Computed values

1. hexagonal iron distannide (FeSn$_2$) (No. 180), wavelength: 555, thickness: 200: r²SCAN, for the best-conducting or the mean polarisation (remark: above a zero of ε1 at 2.32 eV that is too damped to count) energy of the first plasmon for the polarisation of highest conductivity or averaged over polarisations 14.99 eV